Simulation summary

Within r2SCAN+rVV10, the band of the rock of CH3 bonded to Si (the highest in wavenumber of 3 such; 3 modes per cell) at the reacting site after the step O-H* + SiMe3(NMe2) → O-SiMe3* + HNMe2 on alpha-quartz SiO2(10-10) carrying 7.6 vicinal silanols per square nanometre (1.3 nm² cell) (remark: the product may have lower forms) is found to have a relative contribution of the named vibration to the band of 76 %.